Computed values

α-cristobalite SiO2(101) slab bearing 4.9 single silanols (≡Si-OH) per square nanometer of surface, band of the Si-O stretch of O bonded to Hf and Si (mixed with the Hf-O stretch of O bonded to Hf and Si; one mode per cell) at the reacting site after the step O-H* + Hf(OiPr)4 → O-Hf(OiPr)3* + iPrOH, computational cell 1.6 nm² in area | DFT (PBEsol) (remark: another conformer than in r2SCAN+rVV10; the product may have lower forms) | ⟨d⟩ of the stretching bonds: 1.613 Å